Calculated properties

amorphous mixed oxide of indium, gallium and zinc in the atomic proportions 2:2:1, In atom (bonded to 6 O; 2.61 Å from the defect) at interstitial H (charge +1; as a hydroxyl; nearest metals Ga at 2.3 Å, Ga at 2.5 Å, Ga at 2.5 Å, In at 2.6 Å and Zn at 3.0 Å)
functional: DFT-r2SCAN
remark: such values missed their lab check, which had only other elements; a learned potential made the glass
quadrupole coupling C_Q of ¹¹⁵In: 138 MHz
field-gradient asymmetry η: 0.72